Calculated properties

According to r²SCAN+U, La₂ZnNiO₅ (lanthanum zinc nickel oxide) in Ima2 has a mass per unit volume of 6.58 g cm⁻³.

At the r2SCAN level, CsIO₄ in I4₁/a shows a mass per unit volume of 4.13 g cm⁻³, an energy relative to the most stable decomposition products of 104 meV/atom and a crystal binding energy relative to isolated atoms of 2.97 eV per atom. In experiments on CsIO4 (Pnma), the density is 4.259 g/cm³ (288 K).